First-principles data

alpha-Al2O3 (R-3c), Hf on Al's site next to N on O's site, charge +1, spin 1/2, about C1 symmetry, nucleus: Al with 5 O at 1.86 to 2.00 Å and 1 N at 1.91 Å, 1.91 Å from the atom with the most spin | r2SCAN on HSE06 geometries (remark: the isotropic part lacks core polarization) | ²⁷Al Fermi contact coupling A$_{iso}$: -21.3 MHz | ²⁷Al anisotropic hyperfine constant b (A∥ = a + 2b): 1.03 MHz
AlN, Zn–S complex (Zn$_{\mathrm{Al}}$–S$_{\mathrm{N}}$), charge +1, spin 1/2, about Cs symmetry, nucleus: Al with 4 N at 1.87 to 1.91 Å, 1.91 Å from the atom with the most spin, mean of 2 alike | PBEsol on HSE06 geometries (remark: the isotropic part lacks core polarization) | ²⁷Al Fermi contact coupling A$_{iso}$: -14.5 MHz | ²⁷Al anisotropic hyperfine constant b (A∥ = a + 2b): 0.58 MHz